First-principles data

crystal	space group	case	theory	remark	result
OH-terminated amorphous InGaZnO4 (6.9 OH nm⁻²)	-	band of the O-C stretch of CH2 bonded to C and O (mixed with the C-C stretch of CH3 bonded to C; 2 modes per cell) at the reacting site after the step O-H* + Si(OEt)4 → O-Si(OEt)3* + EtOH, 1.2 nm² surface cell	r²SCAN+rVV10	such values missed their lab check in r2SCAN+rVV10; one small patch, and a learned potential made the glass; the product may have lower forms	harmonic freq. (intensity-weighted avg.) 1066 cm-1
amorphous Ga-Zn-O with Ga:Zn = 1:1	-	Ga atom (bonded to 4 O; 1.97 Å from the defect) at an O vacancy (charge +2; the missing O was bonded to 2 Ga and 1 Zn; nearest metals Ga at 2.0 Å, Ga at 2.1 Å, Zn at 2.5 Å, Ga at 3.3 Å and Ga at 3.4 Å)	r²SCAN	not checked against measurements; a learned potential made the glass; without the cell's charged background, about 0.2 eV higher per unit of positive charge; with the core hole its sign may differ	Ga 1s BE shift (initial state only) vs. mean Ga BE of the defect-free film 0.63 eV; defect-induced initial-state shift in the Ga 1s binding energy of the same atom 0.98 eV
amorphous In-Ga-Zn oxide (In:Ga:Zn = 3:1:2)	-	O atom (bonded to 1 In and 2 Ga; 2.60 Å from the defect) at interstitial H (charge -1; as a hydroxyl; nearest metals Ga at 2.4 Å, Ga at 2.5 Å, In at 2.6 Å, In at 2.7 Å and Zn at 3.2 Å)	r²SCAN	not checked against measurements; a learned potential made the glass; it may ionize in a larger cell; metals trap two of the electrons, and in HSE06 such forms are almost never as stable as charge +1; without the cell's charged background, about 0.2 eV higher per unit of positive charge; with the core hole its sign may differ	O 1s BE shift (initial state only) vs. mean O BE of the defect-free film 0.58 eV; defect-induced initial-state shift in the O 1s binding energy of the same atom -0.16 eV
HfAl2O5 with an amorphous structure	-	reaction Hf-O + HCl → Hf-Cl + H-O of one molecule with one Hf-O bond, one representative 2.07 Å bond, the attacked hafnium having 7 O neighbours and the leaving O having 1 Al and 2 Hf neighbours at 109° and 114° from the bond, in the reacted configuration	r²SCAN+rVV10	a learned potential made the glass; other bonds change too; the molecule falls apart with no barrier; the attacked bond doesn't fully break	Hf···O separation of the attacked centre and the leaving atom 2.38 Å; internuclear distance r between the attacked hafnium and the chlorine of the attacking molecule 2.52 Å; Cl(molecule)–H(transferred) distance 2.19 Å; leaving O–transferred H separation 0.97 Å
AlSb	F-43m	Sb on Al's site at the Al core of the 30° Shockley partial, Burgers vector 1/6⟨112⟩, line along ⟨110⟩, glide plane (111), core structure: glide set, with its core atoms paired along the line, one defect per 17.5 Å of line	HSE06 on r²SCAN geometries	the same calculation in r2SCAN missed its lab check in Si	binding energy to the dislocation in charge state 0 (positive = attractive) 0.89 eV
elementary step cyclo[CH(SiH3)CHCHCHCH]* → C5H5* + SiH3* on HfSi(210) (Si termination, cell axes b < c < a)	-	-	r²SCAN+rVV10//rev-vdW-DF2	not checked against measurements	ΔE_rxn (species adsorbed separately) -0.64 eV
gallium mononitride (GaN)	-	(Be_{i} + B_{Ga}) complex, charge 0, C1 but nearly Cs symmetry, local vibrational mode: the highest of 13, mainly a stretch of N-B	r²SCAN	-	harmonic frequency ω 1184 cm-1; harmonic vibrational frequency with the defect's ¹¹B replaced by ¹⁰B 1218 cm-1; harmonic frequency ω with nitrogen-15 substituted for one nitrogen-14 atom at a distance of 1.43 Å from the defect's boron 1170 cm-1
otherwise H-covered 4H-SiC(0001)	-	reaction PH3(g) → PH2* + H* (dissociative adsorption) at two neighbouring top atoms (bare Si and bare Si), 0.98 nm² cell	HSE06-D3(BJ)//r²SCAN+rVV10	r2SCAN+rVV10 missed its lab check on barriers; a spin crossing wasn't calculated; its electronic state is in doubt	transition-state energy relative to the separated reactants -1.23 eV
the reaction AlH3Cl* → AlH3* + Cl* on Al/Cu-terminated θ-CuAl2(101)	-	-	r²SCAN+rVV10//rev-vdW-DF2	the same calculation in rev-vdW-DF2 missed its lab check	energy barrier for the surface reaction from the adsorbed initial state 0.14 eV
reaction H2* + Cl* → HCl* + H* on Ru/Si-terminated CsCl-type RuSi(110) precovered with 8.2 Cl per nm²	-	supercell area of 0.97 nm²	r²SCAN+rVV10//rev-vdW-DF2	the same calculation in rev-vdW-DF2 missed its lab check on clean surfaces' barriers; the surface itself rearranges; the layer rearranges into a lower form than its reference; the layer has a lower arrangement that the search missed; the layer rearranges into a higher form than its reference, and a lower one may exist; the search may have missed a lower arrangement of the layer	Ea,rev (from separately adsorbed products) 1.16 eV
O interstitial near the amorphous HfO2/amorphous SiO2 interface	-	amorphous HfO2 layer, 6.0 Å away from interface 1, bonded to 2 oxygen when the charge is +2 and to 3 hafnium when it is -2, Fermi level at the top of the valence band of amorphous HfO2, with respect to O2 molecules	HSE06	one site in one model; not checked against measurements	defect formation energy in charge state +2 -1.85 eV; defect formation energy in charge state +1 -0.50 eV; defect formation energy in charge state 0 0.92 eV
the reaction Si2H6* → SiH3SiH2* + H* on Si-terminated Mo3Si(110) precovered with 17.7 F per nm²	-	1.35 nm² cell	r²SCAN+rVV10//rev-vdW-DF2	the same calculation in rev-vdW-DF2 missed its lab check on clean surfaces' barriers; the surface itself rearranges; it may split as it lands; the layer rearranges into a higher form than its reference, and a lower one may exist	energy barrier for the surface reaction from the adsorbed initial state 2.73 eV
zinc-blende ZnS	F-43m, no. 216	(Al_{Zn} + Ag_{Zn}) complex, most stable geometry for each charge state	HSE06	not checked against measurements	(+1/0) CTL above the VBM 0.24 eV; pressure coefficient of the energy separation from the VBM up to the (+1/0) level -7 meV/GPa; shift per unit pressure of the (+1/0) trap depth measured from the conduction band edge, EC − ET 70 meV/GPa
alpha-aluminum(III) oxide	-	Ir_{Al}, charge -1, spin 1/2, about C1 symmetry, nucleus: O with 4 Al at 1.80 to 2.02 Å, 4.3 Å from the atom with the most spin	PBEsol on HSE06 geometries	the sign means little, as η is near 1	¹⁷O NQCC -2.05 MHz
third TS in the oxidation of the Ga-P linkage of Ga(OH)2(H2O)-PH2 (cluster model of GaP) by H2O2 in water	-	1 further explicit water, etchant at 1 mol/L, multistep oxidation; at this point: P-O forms, Ga-P breaks, O-O breaks and H transfer	ωB97M-V/SMD//B3LYP-D4	probably too high, as this functional overestimates saddles with a long O-O bond	Wiberg bond index of the Ga–P bond to the leaving group 0.21; intrinsic atomic orbital (IAO) charge on the Ga center 1.31 e; IAO atomic charge on the departing P atom 0.38 e
monoclinic gallium sesquioxide	-	Au_{Ga}, charge -1, spin 1/2, on the Ga site with 6 O at a mean 2.00 Å, about C1 symmetry, nucleus: Ga with 4 O at 1.80 to 1.86 Å, 3.38 Å from the atom with the most spin	PBEsol on HSE06 geometries	the isotropic part lacks core polarization	gallium-69 contact hyperfine constant 17.4 MHz; b(⁶⁹Ga) (axial hf term, A∥ = a + 2b) 2.35 MHz
the reaction IrH(CO)4* → IrH(CO)3* + CO* on Ir(111) precovered with 5.8 NH per nm²	-	1.03 nm² cell	RPBE//rev-vdW-DF2	the layer rearranges into a higher form than its reference, and a lower one may exist; an adsorbed state may be short-lived; an earlier saddle may be higher; the top lies below the separated reactants or products	energy barrier for the surface reaction from the adsorbed initial state -0.07 eV
elemental silicon (Si)	-	(O_{i} + F_{i}) complex, total spin moment of 1 μB in the 0 charge state and 0 μB in the -1 charge state, with a metastable structure in the -1 charge state	DD-r²SCAN	one charge is never the lowest (negative U); one charge would lose its carrier to a band; such values missed their lab check	reorganization energy in charge state 0, from the optimized geometry of charge state -1 0.16 eV; Huang–Rhys factor for lattice relaxation after the charge-state change -1 → 0, evaluated in charge state 0 6.8; ħω_eff, charge state q = 0, along the 0/-1 configuration coordinate 23 meV; reorganization energy in charge state -1, from the optimized geometry of charge state 0 0.12 eV; Huang–Rhys factor for lattice relaxation after the charge-state change 0 → -1, evaluated in charge state -1 4.9; ħω_eff, charge state q = -1, along the 0/-1 configuration coordinate 23 meV
hafnium(IV) oxide (HfO2)	Pca21, no. 29	Lu_{Hf}, charge 0, spin 1/2, about C1 symmetry, nucleus: Lu with 7 O at 2.13 to 2.43 Å, part of the defect, 4.66 Å from the atom with the most spin	HSE06	a lower, rearranged state exists; the defect's images may have set the spin's place; the electron may be partly the host's own	∫(ρ↑ − ρ↓) dV over the atom's Voronoi cell 0.005 electrons; p contribution to the site's PAW-sphere spin magnetisation 0.002 electrons; d-orbital spin population in the atom's PAW sphere 0.001 electrons; f component of the site's PAW-sphere spin magnetisation 0.005 electrons
Mo3Al	Pm-3n	Cr3Si-type structure, in shear on (001) along [110], other stresses relaxed	RPBE	not checked against measurements	engineering shear strain at peak shear stress 31.5 %
adsorbate-free Ru(10-10) surface	-	ordered monolayer of the thiol C12H26S (R-SH → RS* + ½ H2, R = dodecyl), packing density 3.49 molecules/nm², 2 per supercell	r²SCAN+rVV10 on rev-vdW-DF2 geometries	not checked against measurements	ΔE_rxn per molecule (vs uncoated surface + gas, negative if favourable) -3.48 eV; Φ_bare 4.83 eV
the transition state of the gas-phase protolysis NbF5 + HBr → NbBrF4 + HF	-	singlet path	ωB97X-D3(BJ)	-	absolute value of the imaginary frequency 701 cm-1; q_Hirshfeld (first reactant fragment) -0.03 e
YAl3	P63/mmc, no. 194	(V_{Y} + N_{i}) complex	PBEsol + defect scattering theory	not checked against measurements; only metastable, as the same atoms are lower as a pair	orientationally averaged specific residual resistivity (dilute limit) 58.4 μΩ cm per at.%
Ge(111) with one H on each top Ge atom	-	etch step (*Ge)3GeCl + H2O(g) → (*Ge)2GeCl(OH) + *GeH (H2O breaking the Ge-Ge back bond), 1.25 nm² supercell	HSE06-D3(BJ)//r²SCAN+rVV10	r2SCAN+rVV10 missed its lab check on barriers	energy barrier from the adsorbed state 2.36 eV; transition-state energy relative to the separated reactants 2.14 eV; Eb,rev 1.20 eV
oxygen at the coincidence-lattice interface between Mo(110) and the N-terminated (000-1) face of wurtzite-structure AlN	-	solute coverage 1 atom per 0.84 nm², 6:5 coincidence cell, 19.5° rotation, AlN strained 1.4% and -0.6%	RPBE	not checked against measurements; an idealized interface, with no sites tried inside the AlN; a lower, rearranged form isn't counted	E_seg,min (from a bulk Mo interstitial site, negative if bound) -2.47 eV
hydrogenated a-Si containing 10 atomic percent hydrogen (represented by H12Si108)	-	reaction Si-Si + CH3OH → Si-OCH3 + H-Si of one molecule with one Si-Si bond, at one 2.45 Å bond picked for a low transition state, with the attacked Si bonded to 1 H and 3 Si, and the leaving Si to 4 Si at angles of 109°, 119° and 122° to the bond, in the product	r²SCAN+rVV10	a learned potential made the glass	Bader atomic charge Q of the attacked silicon centre 1.47 e; Bader charge of the leaving silicon 0.63 e; atoms-in-molecules (AIM) net charge of the molecule's oxygen -1.40 e; Bader charge q(H) of the transferred atom -0.64 e
one He atom on free-standing monolayer hexagonal BN containing one divacancy	-	-	HSE06-D3(BJ) on r²SCAN+rVV10 geometries	r2SCAN+rVV10 missed its lab check on the few such cases measured	energy of the physisorbed state relative to the separated adsorbate and surface -0.019 eV
the gas-phase dissociative ionization e⁻ + AsMe2(SiMe3) → AsMe(SiMe3)⁺ (rearranged) + CH3 + 2 e⁻	-	-	r²SCAN-D4//ωB97X-D3(BJ)	not checked against measurements	thermodynamic threshold (T = 0 K) 9.65 eV
wurtzite GaN with Zn on 16.7% of the cation sites and Sn on 16.7% of the cation sites	-	stress-free, one quasi-random Ga32Zn8Sn8N48 cell, uniform polarization reversal through the layered hexagonal structure	PBEsol	the same calculation in r2SCAN+rVV10 missed its lab check; real films switch at far lower fields	intrinsic coercive field from the maximum slope of the switching path, forward 31.2 MV/cm; backward-switching intrinsic Ec, from the steepest gradient of the energy–polarization path 30.8 MV/cm
bare wurtzite ZnO(10-10) surface	-	surface Zn atom (bonded to 3 O, and to Br of the adsorbate; level with the adsorbate-free surface's top heavy atom; Zn-O 1.94 to 2.08 Å, Zn-adsorbate Br 2.43 Å) beside reacted HBr (split into Br (on Zn) and H (on O)), adsorbed at an areal density of 0.75/nm²	r²SCAN ΔSCF on r²SCAN+rVV10 geometries	its lab check passed, but had no case like this; other products may be lower	Zn 2p3/2 core-level shift with respect to the substrate line 0.88 eV; Zn 2p3/2 XPS shift due to initial-state effects, measured from the substrate's own peak 0.76 eV; final-state contribution to the Zn 2p3/2 core-level shift relative to the substrate peak 0.12 eV
rhombohedral Bi2Se3	R-3m	interstitial As	HSE06	the guest may have taken a host atom's site	shortest As–Se separation, defect charge +1 2.43 Å
OH⁻-induced splitting of Ga(OH)2(H2O)-AsH2 (GaAs model cluster) at its Ga–As bond under aqueous conditions	-	2 extra explicit H2O, [etchant] = 1 M, hydrolysis pathway	ωB97M-V/SMD//B3LYP-D4	this method missed its lab check; the change with temperature is unreliable; the metal has fewer neighbors than in many solids, so may react far more easily than its film; the metal may hold too few waters; ωB97M-V's barriers on metals are below measured ones	log10 of the reaction rate per bond in 1/s from the Eyring equation at 80 °C with 1 M etchant -0.2